[r²SCAN ΔSCF on r²SCAN+rVV10 geometries] β-Si3N4(0001) with 6.0 OH and 6.0 NH per nm², surface O atom (bonded to Si, and to Hf of the adsorbate; level with the adsorbate-free surface's top heavy atom) beside the adsorbed product of the step O-H* + HfCl4 → O-HfCl3* + HCl, coverage 0.67 per nm² (remark: its lab check passed, but had no case like this; the surface is metastable, as it has a lower form; the product may have lower forms): core-level O 1s binding energy (from the vacuum level of the adsorbate-free surface, calibrated to one measured line) = 537.41 eV
[DFT (r2SCAN)] a Si vacancy with added H near the interface of SiO2 on the polar faces of 4H-SiC, 3.2 Å into the 4H-SiC from interface 1, the Si face, (0001), of 4H-SiC against SiO2 (remark: one site in one model; not checked against measurements): binding energy (positive if bound) relative to a free H atom (charge -1 before and after) = 4.17 eV, binding energy (positive if bound) relative to a free H atom (charge -2 before and after) = 4.21 eV, binding energy (positive if bound) relative to a free H atom (charge -3 before and after) = 4.30 eV, binding energy (positive if bound) relative to a free H atom (Fermi level at mid-gap of 4H-SiC) = 4.17 eV, binding energy (positive if bound) relative to a free H atom (Fermi level at the CBM of 4H-SiC) = 4.30 eV
[r²SCAN+rVV10//rev-vdW-DF2] Ni(CH2CHCH2)Cp adsorbed on Al/Ni-terminated NiAl(110) precovered with 3.2 I per nm², 0.94 nm² cell (remark: the same calculation in rev-vdW-DF2 missed its lab check on clean surfaces): formation energy (against Ni(CH2CHCH2)Cp(g)) = -0.70 eV, change in adsorption energy from the clean surface (positive if weaker) = -0.03 eV
[r²SCAN+rVV10] H-covered Ru(0001) (θ = 1 ML, fcc sites), N atom (in C6H19N2Si, which has no bond to the surface; bonded to H, 2 C and Si) of reacted SiMe2(NMe2)2 (turned into C6H19N2Si (with H from the slab, with no bond to the surface)), coverage 0.99 per nm² (remark: other products may be lower): bond length N-H = 1.05 Å, bond length N-C = 1.49 Å, bond length N-Si = 1.89 Å, height above the adsorbate-free surface's top heavy atom = 3.5 Å
[r²SCAN+rVV10] a (100) superlattice of anatase TiO2 and ZrO2, 1 and 1 cation planes in turn, stress-free, space group P21/m, the ideal anatase cell's axes (remark: not checked against measurements; from finite fields, so perhaps 2-3% low): optical permittivity along a = 4.84, optical permittivity along b = 4.97, optical permittivity along c = 4.68
[DD-RSH-CAM] cubic Y2O3 [Ia-3, #206], point defect S(O) (remark: the host's gap may be too wide): transition level above valence band (+2/0) = 2.78 eV, transition level below conduction band (+2/0) = 4.30 eV
[DFT (PBEsol)] wurtzite AlN with B on 8.33% of the cation sites, with the dopants filling adjacent basal planes in turn, stress-free, Al44B4N48 cell (remark: the same calculation in r2SCAN+rVV10 missed its lab check): optical permittivity perpendicular to c = 4.64, optical permittivity along c = 4.83
[r²SCAN with half a core hole] amorphous In-Ga-Zn oxide (In:Ga:Zn = 5:1:6), O atom (neighbours Ga at 1.87 Å (which has 4 O), Zn at 2.01 Å (4 O), In at 2.09 Å (5 O); 2.37 Å from the defect) at an O vacancy (charge +2; the missing O was bonded to 2 In and 1 Zn; nearest metals Zn at 2.1 Å, In at 2.4 Å, In at 2.4 Å, Zn at 3.0 Å and In at 3.3 Å), 1 eV broadening, energy scale calibrated to ZnO's measured peak (remark: such values missed their lab check; a learned potential made the glass; includes a lasting rearrangement of the glass): onset of the O K-edge absorption (where the cross-section reaches 0.25 Mb) = 531.42 eV, centroid of the O K-edge absorption (over 528 to 548 eV) = 538.67 eV, peak energy of the O K-edge absorption (1st of 3 peaks) = 532.8 eV, peak energy of the O K-edge absorption (2nd of 3 peaks) = 537.7 eV, peak energy of the O K-edge absorption (3rd of 3 peaks) = 544.0 eV
[r²SCAN+rVV10] a free-standing (110) film of 6 cation layers cut from tetragonal (P42/nmc) ZrO2, indexed on a 3.6 × 3.6 × 5.2 Å cell, with 4 H2O taken up on each face per 26 Å² cell (remark: not checked against measurements; some molecules are loosely bound and turn easily; sensitive to the arrangement of H): magnitude of the difference between its faces' vacuum levels = 0.00 eV, change in ionisation energy from the bare film (from the bulk band edge, mean of both faces) = -1.38 eV
[DFT (r2SCAN)] TiAl3 [I4/mmm], cleavage on the (110) plane, D022 structure, cut between atomic planes 1.35 Å apart, with Al outermost on one side and Ti and Al on the other (remark: r2SCAN probably overstates the clean faces' magnetism): traction (at a rigid opening of 1.4 Å) = 16.3 GPa, traction (at a rigid opening of 1.9 Å) = 7.93 GPa, traction (at a rigid opening of 2.6 Å) = 2.62 GPa, traction (at a rigid opening of 3.6 Å) = 0.76 GPa
[optB88-vdW//r²SCAN+rVV10] methylated amorphous SiO2 (a model of SiOCH), with 2.8 Si-CH3 and 1.4 OH per nm², reaction O-H* + HBpin → O-B(pin)* + H2 (HBpin = pinacolborane), 1.45 nm² cell (remark: r2SCAN+rVV10 missed its lab check on barriers; one patch of a glass that a learned potential made; the slab may have a lower form): activation barrier (from the adsorbed state) = 1.80 eV, transition-state energy (relative to the separated reactants) = 0.84 eV
[ωB97M-V/SMD//B3LYP-D4] the aqueous cleavage of the Ge-H bond of GeH(GeH3)2-H (a cluster model of germanium) by OH⁻, 4 further explicit waters, etchant at 1 mol/L, direct path with no adduct (remark: this method missed its lab check; ωB97M-V's barriers for Ge and SiGe are far above those from measured etch rates): gas-phase electronic part of the Gibbs energy barrier at 25 °C = 48.7 kJ/mol, continuum solvation part of the Gibbs energy barrier at 25 °C = 21.5 kJ/mol, zero-point part of the Gibbs energy barrier at 25 °C = -4.0 kJ/mol, thermal enthalpy part of the Gibbs energy barrier at 25 °C = 0.5 kJ/mol, entropic (-TΔS) part of the Gibbs energy barrier at 25 °C = 52.8 kJ/mol